According to GGA-PBEsol, monoclinic Mg1 Se4 Te1 Zn4 in Cm has a polycrystalline shear wave velocity of 2.185 km s⁻¹ and a θD^el of 251.9 K.
According to PET-MAD-S 1.6 (machine-learned potential), Sc5CuSe6S2 in R3m has a polycrystalline shear wave velocity of 2.329 km s⁻¹ and a θD^el of 272.0 K.